First-principles data

| crystal | space group | case | method | remark | highest Γ-point phonon frequency [1/cm] |
|---|---|---|---|---|---|
| Ba2MgCd3Ge4 | C222 | +0.5% biaxial strain in the (001) plane | r2SCAN | without LO-TO splitting | 237 |
| tetragonal Sc₂SbTe | P4/mmm | - | r2SCAN | without LO-TO splitting | 213 |
| Sr2PtAl | R3m | - | MACE-MPA-0 (machine-learned potential) | without LO-TO splitting | 272 |
| Pb4CdS3Se2 | I4mm | +2.25% biaxial strain in the (110) plane | PBEsol | without LO-TO splitting | 201 |
| rhombohedral Pt₂NiAl₃ | R3m | +1% biaxial strain in the (11-20) plane, other dimensions held | SevenNet-l3i5 (machine-learned potential) | without LO-TO splitting | 284 |
| orthorhombic Rb₃AgI₄ | Cmmm | on the lattice of Rb3InI4 | r2SCAN | without LO-TO splitting | 129 |
| hexagonal TiCoSi | P6̄2m | +1.2% uniaxial strain along [11-20] | PET-MAD-S 1.6 (machine-learned potential) | without LO-TO splitting | 437 |
| SrMgAu2 | P4/mmm | - | PBEsol | without LO-TO splitting | 213 |